Calculated properties

1. interstitial O at the Σ = 51 asymmetric grain boundary (1 -4 0)/(-10 -2 7) (48.9°) in bcc-Mo, site ranked 3 of 121 from the most stable by a learned potential, 0.81 solute atoms per nm²: DFT (r2SCAN) (remark: the solute changed the boundary's structure) nearest-neighbour O–Mo spacing (minimum) 2.00 Å, q_Bader(O solute) -1.22 e, oxygen solute atomic volume from Voronoi tessellation 12.3 Å3